First-principles data

Within CHGNet 0.3.0 (machine-learned potential), PbO2 (space group I4/m, #87) (-3% uniaxial strain along [110]) is found to have a softest optical mode frequency at q = 0 (negative if unstable) of 56.93 cm^-1.
Within r2SCAN+D3(BJ), Mo3HfS6Te2 (space group P3m1, #156) is found to have a softest optical mode frequency at q = 0 (negative if unstable) of 15.30 cm^-1.